SrPtGe2As (I4mm) by linear response in PBEsol → electron-phonon coupling λ 0.31
tetragonal HgBeSiS$_{4}$ (No. 82) by HSE06 → calculated band gap 2.89 eV